DFT results

At the HLE17 level, a neutral native Fr interstitial (Frᵢ) in FrAt (Pm3̄m) (32-atom cell) (remark: doubtful: the moment doesn't fit the electron count, so bands are partly filled on this k-mesh) shows a cell spin magnetic moment of 0.760 μB and a maximum local spin moment of 0.059 μB.

According to r²SCAN, TaMo₂CN₂ (P6̄m2) has an a of 2.910 Å, a c lattice constant of 8.498 Å, a density of 11.00 g/cc, a mean nearest-neighbour distance of 2.193 Å and a closest atom–atom distance of 2.183 Å.

At the r²SCAN level, stannite-type Cu₂ZnSiTe₄ shows a theoretical largest energy gap near the Fermi level of 0.500 eV and a theoretical energy gap between occupied and unoccupied states of 0.500 eV. Experimentally, it has a band gap of 1.47 eV (tetragonal).

At the HISS level, the (010) surface of Ba2AgIn2 (C2/m) (7.8 Å film) shows a theoretical VBM–CBM gap of 0.0 eV.